amorphous In-Ga-Zn oxide (In:Ga:Zn = 5:1:3), In atom (bonded to 5 O at 2.03 to 2.24 Å), defect-free, quenched sample 3 by LAK on r2SCAN geometries (remark: such values missed their lab check, which had only other elements; a learned potential made the glass) -> C_Q (e²qQ/h) of ¹¹⁵In -158 MHz
amorphous InGaZnO_x (In/Ga/Zn molar ratio 4/1/1), In atom (bonded to 5 O; 2.81 Å from the defect) at an O vacancy holding one H (charge +1; as H on metal; the missing O was bonded to 2 In, 1 Ga and 1 Zn; nearest metals Ga at 2.0 Å, Zn at 2.2 Å, In at 2.4 Å, In at 2.6 Å and In at 2.8 Å) by r²SCAN (remark: such values missed their lab check, which had only other elements; a learned potential made the glass) -> C_Q (e²qQ/h) of ¹¹⁵In 331 MHz, EFG asymmetry parameter η 0.46
amorphous In-Ga-Zn oxide (In:Ga:Zn = 10:1:1), In atom (bonded to 5 O; 3.08 Å from the defect) at an O vacancy (charge 0; the missing O was bonded to 3 In; nearest metals In at 1.7 Å, In at 2.1 Å, In at 2.1 Å, In at 3.1 Å and In at 3.6 Å) by r²SCAN (remark: such values missed their lab check, which had only other elements; a learned potential made the glass; the sign means little, as η is near 1) -> C_Q (e²qQ/h) of ¹¹⁵In -191 MHz, EFG asymmetry parameter η 0.97
amorphous InGaZnO_x (In/Ga/Zn molar ratio 4/2/3), In atom (bonded to 4 O and 1 H; to 5 O without the defect; 2.06 Å from the defect) at an O vacancy holding one H (charge -1; as H on metal; the missing O was bonded to 2 In and 2 Zn; nearest metals Zn at 1.8 Å, Zn at 1.9 Å, In at 2.1 Å, In at 2.5 Å and Zn at 3.6 Å) by LAK on r2SCAN geometries (remark: such values missed their lab check, which had only other elements; a learned potential made the glass; it may ionize in a larger cell; metals trap two of the electrons, and in HSE06 such forms are almost never as stable as charge +1; the sign means little, as η is near 1) -> C_Q (e²qQ/h) of ¹¹⁵In 360 MHz
amorphous In2O3, In atom (bonded to 6 O at 2.11 to 2.48 Å), defect-free, quenched sample 2 by LAK on r2SCAN geometries (remark: such values missed their lab check, which had only other elements; a learned potential made the glass) -> C_Q (e²qQ/h) of ¹¹⁵In 266 MHz
amorphous In-Ga-Zn oxide (In:Ga:Zn = 2:2:1), In atom (bonded to 5 O at 2.00 to 2.29 Å), defect-free, quenched sample 7 by r²SCAN (remark: such values missed their lab check, which had only other elements; a learned potential made the glass) -> C_Q (e²qQ/h) of ¹¹⁵In -403 MHz, EFG asymmetry parameter η 0.35
InGaZnO4 (amorphous, low density, 5.24 g/cm³), In atom (bonded to 4 O; to 5 O without the defect; 3.44 Å from the defect) at interstitial H (charge -1; as a hydroxyl; nearest metals Zn at 2.7 Å, In at 2.7 Å, Ga at 3.0 Å, Ga at 3.1 Å and In at 3.2 Å) by LAK on r2SCAN geometries (remark: such values missed their lab check, which had only other elements; a learned potential made the glass; metals trap two of the electrons, and in HSE06 such forms are almost never as stable as charge +1; includes a lasting rearrangement of the glass) -> C_Q (e²qQ/h) of ¹¹⁵In 264 MHz
amorphous InGaO_x (In/Ga = 3/1), In atom (bonded to 6 O at 2.07 to 2.35 Å), melt-quench model no. 1, without defects by r²SCAN (remark: such values missed their lab check, which had only other elements; a learned potential made the glass) -> C_Q (e²qQ/h) of ¹¹⁵In 233 MHz, EFG asymmetry parameter η 0.74